Computed values

r2SCAN gives YMg2Pt2 (Cmc21) a N(EF) with SOC of 0.42 per eV per atom and an atomisation energy per atom including spin-orbit effects of 4.44 eV atom⁻¹.